Simulation summary

Within SCAN+rVV10, barium aluminate (BaAl2O4) in #40 (+2% equibiaxial strain in (001), other strain components zero) is found to have an energy difference ΔE with respect to the unstrained lattice of 8.184 meV per atom and a mean in-plane stress σ_∥ (positive = tensile) of 4.543 GPa. Within DFT-LDA, HfPtZn2 intermetallic in #216 (remark: without LO-TO splitting) is found to have a highest Γ-point phonon frequency of 180 cm⁻¹. Cr2Ru5Ir intermetallic in #139 was studied in DFT (PBEsol) (remark: not the ground state; doubtful), where its average volume per atom equals 13.0 Å3/atom. Within hybrid DFT (HSE06), ordered GeS0.2Se0.4Te0.4 in #160 is found to have a theoretical smallest direct gap of 0.599 eV. Within MACE-MPA-0 (machine-learned potential), Ga4PN2Sb in P-4m2 (remark: without LO-TO splitting) is found to have a highest Γ-point phonon frequency of 368 cm⁻¹. the scandium carbide Sc3C2 in #164 was studied in DFT (r2SCAN), where its lowest zone-centre optic mode frequency (negative when imaginary) equals 132.0 cm⁻¹. the bismuth indium sulfide BiInS3 in #36 was studied in optB88-vdW, where its average volume per atom equals 27.7 Å3/atom. potassium nitrate (KNO3) in #155 was studied in TASK, where its theoretical smallest direct gap equals 4.468 eV. the barium scandium silver selenide BaScAgSe3 in #63 (with the lattice vectors of BaYAgSe3) was studied in hybrid DFT (HSE06), where its theoretical smallest direct gap equals 2.116 eV. Ba2AgCuAl6 intermetallic in #166 was studied in rev-vdW-DF2 (remark: doubtful: it includes the strain energy of another functional's geometry), where its heat of formation equals -0.17 eV per atom. Within DFT (PBEsol), ordered Sr0.75Ca0.25RuP in #107 is found to have a B_0 of 43 GPa. Within PET-OMat-S (machine-learned potential), Mo2SiP in #99 is found to have a Voigt–Reuss–Hill shear modulus of 145.2 GPa, an isotropic Young's modulus in the Voigt–Reuss–Hill (VRH) scheme of 354.9 GPa, a C11 of 357.7 GPa, a C12 of 137.2 GPa, a C13 of 134.1 GPa and a C33 of 391.4 GPa.